Computed values

compound & space group & functional & result \\
\hline
Y3Rh4Zn & P4/mmm & r²SCAN & interband ε2 (3 eV) 8.9; interband ε2 (5 eV) 10 \\
TiV4Si3 & I4/mcm & r²SCAN & resistivity times mean free path along worst axis 26.3 ×10⁻¹⁶ Ω m² \\
MnNpBr5 & C2/c & HSE06 & calculated least direct gap 3.56 eV \\
AlMnHf$_{2}$ & P4/mmm, no. 123 & r²SCAN & shear modulus 76.4 GPa; Young's modulus 195 GPa; Poisson ratio 0.28; density 10.7 g/cm³; hydrostatic bulk modulus 144 GPa; universal anisotropy index 0.34 \\
CaSiTeO$_{6}$ & P312, no. 149 & r²SCAN & energy above hull 10 meV/atom; cohesive energy 5.20 eV/atom; density 4.55 g/cm³; formation energy with spin-orbit coupling -2.299 eV/atom \\
AcCs$_{2}$IO$_{6}$ & R-3m, no. 166 & HSE06 & calculated least direct gap 4.06 eV; calculated band gap with spin-orbit coupling 4.07 eV; calculated least direct gap with spin-orbit coupling 4.07 eV \\
CuCoPdO4 & Imma & r2SCAN+U & formation energy -0.87 eV per atom \\
C$_{16}$H$_{16}$CdN$_{6}$O$_{8}$ & P-1, no. 2 & r2SCAN+rVV10 & shear modulus 10.4 GPa; Young's modulus 27.7 GPa; Poisson ratio 0.33; density 2.07 g/cm³; hydrostatic bulk modulus 20.6 GPa; universal anisotropy index 5.9 \\
Nb12Bi3Sb & Pmmm & r²SCAN & volume 19.0 Å³ per atom \\
Zr4AsSe5 & C2/m & r²SCAN & elastic constant (C44) 50.7 GPa; elastic constant (C55) 28.4 GPa; elastic constant (C66) 37.5 GPa; elastic constant (C15) 3.6 GPa; elastic constant (C25) -10.6 GPa; elastic constant (C35) -10.3 GPa \\
TiCuGeSi & P4/nmm & r²SCAN & resistivity times mean free path along worst axis 18.3 ×10⁻¹⁶ Ω m² \\
LaY3P4 & Cmmm & HSE06 & calculated band gap 0.00 eV \\